Simulation summary

At the rev-vdW-DF2 level, monoclinic FeSbS in P2$_1$/c shows a formation energy of -0.43 eV per atom.
According to hybrid DFT (HSE06), Hg4ZnTe5 in R3m has a theoretical least direct gap of 0.22 eV.
At the DFT (r2SCAN) level, tetragonal Y$_2$Ir$_5$P$_2$ in P4/mmm shows a volume of 16.1 Å³ per atom.
At the r²SCAN+rVV10 level, tetragonal AgHg$_2$AlSe$_4$ in I$\bar{4}$2m shows a theoretical band gap of 0.43 eV.
At the DFT (r2SCAN) level, tetragonal Cs$_2$MgSnTe$_4$ in I$\bar{4}$2m shows a lattice thermal conductivity along a at 300 K by the Boltzmann equation in r2SCAN of 0.56 W/(m K), a lattice thermal conductivity along b at 300 K by the Boltzmann equation in r2SCAN of 0.56 W/(m K), a lattice thermal conductivity along c at 300 K by the Boltzmann equation in r2SCAN of 1.45 W/(m K), a free path beyond which half of the heat is carried at 300 K by the Boltzmann equation in r2SCAN of 10.9 nm, a mean lattice thermal conductivity with one isotope of each element at 300 K by the Boltzmann equation in r2SCAN of 0.87 W/(m K) and a share of the heat-carrying phonons' scattering that is by four-phonon collisions at 300 K by the Boltzmann equation in r2SCAN of 12.4 %.
At the r²SCAN with the coupling to phonons level, monoclinic TiNb$_2$C$_2$ in C2/c shows a Sommerfeld coefficient γ in r2SCAN, with any correction for spin-orbit coupling of 13.46 mJ/(mol K²).
At the r²SCAN+U level, cubic Ba$_2$NiUO$_6$ in Fm$\bar{3}$m (remark: the magnetic order is undecided) shows a largest atomic moment of 1.69 μB, a magnetisation of 0.16 T and a lead of parallel spins over the best other order of 0.0 meV per magnetic atom.
According to hybrid DFT (HSE06), orthorhombic cadmium orthovanadate in Cmce has a theoretical least direct gap of 4.51 eV, a density of 5.40 g/cm³ and an energy above competing phases of 11 meV/atom.
According to perturbation theory (r²SCAN), ternary skutterudite Rh$_2$Ge$_3$S$_3$ in R$\bar{3}$ has an electronic permittivity, as AMSET was given it of 13.7.
According to r²SCAN+U, monoclinic CuHgMn$_2$O$_6$ in C2/m has a free path beyond which half of the heat is carried at 300 K by the Boltzmann equation in r2SCAN+U of 57.7 nm and a share of the heat-carrying phonons' scattering that is by four-phonon collisions at 300 K by the Boltzmann equation in r2SCAN+U of 10.6 %.
According to Meep, on r²SCAN, tetragonal YCo$_2$Ge$_2$ in I4/mmm has a wire-grid extinction ratio at 365 nm of 24.4 dB and a wire-grid transmittance at 365 nm of 66 %.
According to r²SCAN+DMFT at 600 K with a fixed double counting, paramagnetic, with an assumed rate for phonons, cubic Ni$_6$GaSi in Fm$\bar{3}$m (double counting: fixed, bands: r2scan, kelvin: 600) (remark: with mostly assumed scattering) has a resistivity at 600 K by DMFT of 59 μΩ cm.
At the perturbation theory (r²SCAN) level, ZnBe3Te4 in I-42m (temperature: 600, bands: hse06, carriers: electrons, doping: 19) shows an electronic permittivity, as AMSET was given it of 7.2.
At the derived from AMSET without the carriers' screening of phonons (r²SCAN's bands fitted to HSE06's, with spin-orbit coupling), and from the phonons' Boltzmann equation (r²SCAN+U) level, Pb2Ti4O9F2 in C2/m shows a peak figure of merit with holes at 300 K for the calculated lattice of 0.056.
According to DFT (r2SCAN), triclinic Mg$_3$Ru$_2$O$_9$ in P$\bar{1}$ has a volume of 11.4 Å³ per atom.
According to DFT (r2SCAN), the (110) surface of Cu2InAlSe2S2 in C2 has a surface energy of 0.46 J/m².